tetragonal Zr5Ga2Ge [I4/mcm, #140]
functional: DFT (r2SCAN)
T_MFA: 366 K
Weiss constant θ: 345 K

Sc5Ti5Sn6 [Amm2]
functional: DFT (r2SCAN)
T_MFA: 277 K
Weiss constant θ: 271 K

monoclinic CaFeSi2 [P2_1/m, #11]
functional: DFT (r2SCAN)
T_MFA: 537 K
Weiss constant θ: -370 K

Sc6RuPd [I4/mmm]
functional: DFT (r2SCAN)
T_MFA: 578 K
Weiss constant θ: 578 K
spin wave stiffness D: 217 meV Å²
magnetic exchange stiffness (A_ex): 1.9 pJ/m

hexagonal InCr3Se3 [P6_3/m, #176]
functional: DFT (r2SCAN)
T_MFA: 838 K
Weiss constant θ: -1280 K

monoclinic Y2RuSi2 [C2/m, #12]
functional: DFT (r2SCAN)
T_MFA: 78 K

SrMnO2Cl [Cmcm]
functional: DFT (r2SCAN)
T_MFA: 244 K
Weiss constant θ: -257 K
width of the magnon spectrum: 31 meV
maximum magnon propagation speed: 13 km/s

monoclinic La5Re2O12 [C2/m, #12]
functional: DFT (r2SCAN)
remark: The state that began with all its spins parallel has moments of quite other sizes, and lies 25 meV per spin above this order in r2SCAN, which is far less than in the model. So its spins don't follow the model, and none of these values can be relied on
T_MFA: 501 K
Weiss constant θ: -106 K

tetragonal Ti4RuBi2 [I4/mcm, #140]
functional: DFT (r2SCAN)
T_MFA: 139 K
Weiss constant θ: 139 K

triclinic LaMgFe2O6 [P1, #1]
functional: DFT (r2SCAN)
T_MFA: 642 K

rhombohedral Ba4Mn3TiO12 [R-3m, #166]
functional: DFT (r2SCAN)
T_MFA: 183 K

C14H14MnN10 [P-1]
functional: DFT (r2SCAN)
T_MFA: 171 K
Weiss constant θ: -123 K
width of the magnon spectrum: 14 meV
maximum magnon propagation speed: 7.5 km/s
smallest spin wave velocity: 0.03 km/s

orthorhombic FeTaO4 [Pnc2, #30]
functional: DFT (r2SCAN)
T_MFA: 370 K
maximum magnon propagation speed: 18 km/s

tetragonal Hf4Co [I4/m, #87]
functional: DFT (r2SCAN)
T_MFA: 296 K
Weiss constant θ: 296 K
width of the magnon spectrum: 162 meV

hexagonal FrCr3Se3 [P6_3/m, #176]
functional: DFT (r2SCAN)
T_MFA: 890 K
maximum magnon propagation speed: 66 km/s

hexagonal RbCr3S3 [P6_3/m, #176]
functional: DFT (r2SCAN)
T_MFA: 780 K
width of the magnon spectrum: 196 meV
smallest spin wave velocity: 6.8 km/s

Tl5Mn3Cl12 [P-62m]
functional: DFT (r2SCAN)
T_MFA: 78 K
Weiss constant θ: 78 K
width of the magnon spectrum: 13 meV
spin wave stiffness D: 58 meV Å²
magnetic exchange stiffness (A_ex): 0.62 pJ/m

tetragonal Rb4Cu3Br10 [I4/mmm, #139]
functional: DFT (r2SCAN)
T_MFA: 34 K
Weiss constant θ: 34 K

trigonal GdCrIrO6 [P-31c, #163]
functional: DFT (r2SCAN)
T_MFA: 574 K
Weiss constant θ: -167 K
width of the magnon spectrum: 125 meV
spin wave stiffness D: 89 meV Å²
magnetic exchange stiffness (A_ex): 2.3 pJ/m

MoPt9Sn2 [P4/mmm]
functional: DFT (r2SCAN)
T_MFA: 300 K
Weiss constant θ: 300 K

rhombohedral RbK2(CO3)2 [R-3m, #166]
functional: DFT (r2SCAN)
T_MFA: 149 K
Weiss constant θ: 149 K
width of the magnon spectrum: 674 meV
spin wave stiffness D: 88 meV Å²
magnetic exchange stiffness (A_ex): 0.19 pJ/m

monoclinic FeNbO4 [C2/m, #12]
functional: DFT (r2SCAN)
T_MFA: 433 K
Weiss constant θ: -489 K
width of the magnon spectrum: 47 meV
maximum magnon propagation speed: 27 km/s
expt.: FeNbO4 (monoclinic, P2/c): Curie-Weiss temperature -122 K (fit above 60 K, minor α-Fe2O3 impurity, Curie-Weiss fit)

rhombohedral SrNi3 [R-3m, #166]
functional: DFT (r2SCAN)
T_MFA: 146 K
Weiss constant θ: 143 K

orthorhombic Sr2MnGaO5 [Fmmm, #69]
functional: DFT (r2SCAN)
T_MFA: 276 K
Weiss constant θ: -277 K
width of the magnon spectrum: 39 meV
maximum magnon propagation speed: 17 km/s
smallest spin wave velocity: 9.9 km/s

tetragonal Ca2NiN2 [I4/mmm, #139]
functional: DFT (r2SCAN)
T_MFA: 104 K
width of the magnon spectrum: 39 meV
maximum magnon propagation speed: 13 km/s

orthorhombic Rb2Cr3As3 [Amm2, #38]
functional: DFT (r2SCAN)
T_MFA: 1560 K
Weiss constant θ: -310 K
spin wave stiffness D: 165 meV Å²
magnetic exchange stiffness (A_ex): 0.87 pJ/m

trigonal Eu2(CN2)F2 [P-3m1, #164]
functional: r2SCAN+U
T_MFA: 5.5 K
Weiss constant θ: 5.5 K